DFT results

harmonic transition-state theory on r2SCAN+rVV10//rev-vdW-DF2 run on BHF2* → BHF* + F* on Rh(100) (remark: the same calculation in rev-vdW-DF2 missed its lab check on barriers; the path may rise further; only an estimate, as no saddle converged; further bonds break past the saddle) finished: log10 of the forward rate constant in s⁻¹ (200 °C) = 10.2, log10 of the forward rate constant in s⁻¹ (300 °C) = 10.6, log10 of the forward rate constant in s⁻¹ (400 °C) = 10.8, log10 of the reaction probability per collision from the gas (300 °C) = -2.8
HSE06 ΔSCF on r2SCAN geometries run on amorphous In-Zn oxide (In:Zn = 1:3), In atom (neighbours O at 2.08, 2.09, 2.17, 2.26, 2.28 and 2.28 Å; nearest metal Zn at 3.01 Å; 2.67 Å from the defect) at interstitial H (charge +1; as a hydroxyl; nearest metals Zn at 2.4 Å, Zn at 2.5 Å, In at 2.6 Å, In at 2.7 Å and In at 2.7 Å) (remark: not checked against measurements; a learned potential made the glass; without the cell's charged background, about 0.2 eV higher per unit of positive charge) finished: core-level In 3d binding-energy shift (relative to its element's mean in the defect-free film) = -0.26 eV
DD-RSH-CAM run on hafnon (HfO4Si), Nb-on-Si substitution (NbSi) (remark: this method missed its lab check on levels) finished: zero phonon line (hole capture at charge 0) = 5.72 eV, relaxation energy (hole capture at charge 0) = 1.33 eV, mean phonon energy (hole capture at charge 0) = 88 meV, lower bound on the Huang Rhys factor (hole capture at charge 0) = 15.2, classical barrier to nonradiative capture (hole capture at charge 0) = 3.63 eV, emission peak if radiative (hole capture at charge 0) = 4.39 eV
rev-vdW-DF2 run on amorphous SiO2 with 4.1 OH per nm², band of the O-H stretch of OH bonded to Si (2 modes per cell) at the reacting site after the step O-H* + O-MoOCl3* → (O)2MoOCl2* + HCl (earlier: MoOCl4 binds at O-H and loses Cl as HCl), 1.5 nm² cell (remark: not checked against measurements; one small patch, and a learned potential made the glass; the product may have lower forms) finished: infrared intensity (per cell, field normal to the surface) = 40 km/mol
DFT (PBEsol) run on Ruddlesden-Popper Ca5Sn4O13, stress-free (remark: not checked against measurements) finished: energy relative to 4 perovskite CaSnO3 + 1 rock-salt CaO = 79.7 meV per formula unit
rev-vdW-DF2 run on transition state for diffusion of O into the TiN(100) surface, 1.4 oxygen atoms nm⁻², on the path linking the energetically preferred shallow (≤ 2.15 Å) and deeper (2.15–4.3 Å) subsurface positions finished: vibrational frequency of O in the fixed host (lower of two modes across the path) = 723 cm⁻¹, vibrational frequency of O in the fixed host (higher of two modes across the path) = 803 cm⁻¹
DFT (r2SCAN) run on hexagonal La2O3, vacancy–H defect pair (V_{La}–H_{i}), charge -2, C1 but nearly Cs symmetry, local vibrational mode: the 3rd highest of 3, a bend or wag of H across its bond to O (remark: may lie within the host's longitudinal optical band) finished: share of the mode's kinetic energy (on the defect's H) = 0.48, share of the mode's kinetic energy (on a nearby O, the higher in share of 2 such) = 0.07, share of the mode's kinetic energy (on a nearby O, the lower in share of 2 such) = 0.06, share of the mode's kinetic energy (on an O 0.97 Å from the defect's H) = 0.04, angle of the motion from the c axis (for the defect's H) = 86 degrees
PBEsol on r2SCAN geometries run on Si2Ta (space group P6222), Rh-on-Si substitution (RhSi) (remark: not checked against measurements) finished: solution energy (against bulk Rh and bulk Si) = 0.82 eV
hybrid DFT (HSE06) run on monoclinic HfO2 (space group P21/c), Lu on Hf's site next to Y on Hf's site, charge -1, spin 1/2, about C1 symmetry, nucleus: O with 2 Hf at 1.99 to 2.11 Å and 1 Y at 2.17 Å, 2.92 Å from the atom with the most spin (remark: this charge is never the stable one) finished: principal ¹⁷O hyperfine value (smallest in size) = -0.77 MHz, principal ¹⁷O hyperfine value (middle in size) = -1.07 MHz, principal ¹⁷O hyperfine value (largest in size) = -14.6 MHz, core-polarization part of the isotropic ¹⁷O hyperfine coupling = 3.68 MHz
PBE0-D3(BJ)/SMD//B3LYP-D4 with no outer waters run on the aqueous conversion of [Cd(C2H3N3)2(H2O)4]²⁺ (octahedral, singlet, ligand bound by 2 ring N, protonated at ring N ×2) to [Cd(C2H3N3)2(H2O)3]²⁺ (trigonal bipyramidal, singlet, ligand bound by 2 ring N, protonated at ring N ×2), balanced by liquid water; ligand, in any protonation state: 1,2,4-triazole (remark: not checked against measurements) finished: standard Gibbs energy change at 25 °C = 8.4 kJ/mol
hybrid DFT (HSE06) run on rhombohedral perovskite AlLaO3, Br-on-O substitution (BrO) (remark: this charge state isn't settled) finished: distance from the Br atom to its nearest neighbour, Al (charge +1) = 2.28 Å, displacement of the Br atom from the lattice site (charge +1) = 0.13 Å, distance from the Br atom to its nearest neighbour, Al (charge -1) = 2.26 Å, displacement of the Br atom from the lattice site (charge -1) = 0.18 Å
r2SCAN+rVV10 run on β-Si3N4(10-10) with surface group densities of 4.5 nm⁻² for NH2 and 4.5 nm⁻² for NH, etch step (*N)3SiF + HF(g) + NH3(g) → (*N)2SiF2 + *NH + NH3(g) (HF breaking the Si-N back bond, with NH3 as the proton's relay), 1.32 nm² surface cell finished: change in the cell's outward dipole (after the step, with any gaseous product gone, from the surface before the step) = 0.01 e Å
hybrid DFT (HSE06) run on rutile GeO2, F–N defect pair (FO–NO), charge +1, spin 1/2, about C2v symmetry, nucleus: O with 3 Ge at 1.88 to 1.92 Å, 2.7 Å from the atom with the most spin, mean of 4 alike finished: principal ¹⁷O hyperfine value (smallest in size) = 0.73 MHz, principal ¹⁷O hyperfine value (middle in size) = 1.06 MHz, principal ¹⁷O hyperfine value (largest in size) = -6.15 MHz, core-polarization part of the isotropic ¹⁷O hyperfine coupling = 1.50 MHz
hybrid DFT (HSE06) run on AlAs4In3 (space group P-43m), Ir-on-Al substitution (IrAl), alloy with an ordered atomic arrangement (remark: spin-orbit coupling matters here, and is left out; less sure for a partly filled d or f shell; a charge may not be stable) finished: transition level above valence band (+2/+1) = 0.27 eV, transition level below conduction band (+2/+1) = 0.77 eV
r2SCAN+rVV10 run on pristine (001) facet of monoclinic-phase ZrO2, etch step *ZrCl + HCl(g) → *ZrCl-Cl + H (on 1 O), where Cl is shared with Zr (HCl splitting its H-Cl bond; once the site has reacted with 1 HCl), 1.07 nm² surface cell (remark: the surface is metastable, as it has a lower form) finished: length of the new Zr-Cl bond in the product = 2.71 Å
ωB97X-D3(BJ) run on reactant-side complex (gas-phase ligand exchange, Ga(C2H5)3 + SiH3N(CH3)2 → Ga(N(CH3)2)(C2H5)2 + SiH3CH2CH3), S = 0 finished: entropy at 298 K and 1 bar relative to the separated reactants = -201.2 J/(mol K), total Hirshfeld charge on the first reactant's atoms = -0.25 e